Ni6Ga4AlIn [I4/mmm] by BLYP (remark: doubtful: it includes the strain energy of another functional's geometry) => formation energy from the elements -0.2 eV per atom